## amorphous In-Zn-O with In:Zn = 1:2, O atom (bonded to 2 In and 2 Zn; to 2 In and 1 Zn without the defect; 2.53 Å from the defect) at interstitial H (charge -1; as a hydroxyl; nearest metals Zn at 2.5 Å, Zn at 2.5 Å, Zn at 2.6 Å, Zn at 2.6 Å and In at 2.7 Å)
HSE06 on r2SCAN geometries results
remark: such values missed their lab check; a learned potential made the glass; it may ionize in a larger cell; metals trap two of the electrons, and in HSE06 such forms are almost never as stable as charge +1
quadrupole coupling C_Q of ¹⁷O: 2.99 MHz

## decomposition of adsorbed CoH(PF3)3 to adsorbed CoH(PF3)2 and adsorbed PF3 on Co/Si-terminated CoSi(100)
r2SCAN+rVV10//rev-vdW-DF2 results
remark: the same calculation in rev-vdW-DF2 missed its lab check; the energy of spin polarization is rev-vdW-DF2's; the slab's lower magnetic state isn't used
activation barrier from the adsorbed reactant: 0.40 eV

## Co adatom on Co(10-10)
transition-state theory on RPBE results
remark: the same calculation in r2SCAN+rVV10 missed its lab check on barriers; only a scale, as the barrier is under 3 kT
rate per path of hopping in the easiest direction (400 °C): 2.8e+11 s⁻¹

## InGaZnO4 in P2/m, complex formed by a missing indium atom and interstitial hydrogen (v_In–H_i), Ga and Zn ordered in rows, charge -2, Cs symmetry, local vibrational mode: the highest of 3, mainly a stretch of O-H
r²SCAN results
anharmonic fundamental wavenumber (along this mode alone): 3423 cm-1
anharmonic first-overtone wavenumber: 6672 cm-1
anharmonic fundamental wavenumber (with D in place of H): 2525 cm-1
anharmonic H/D wavenumber ratio: 1.356
anharmonic change of the wavenumber (from the harmonic one): -4.7 %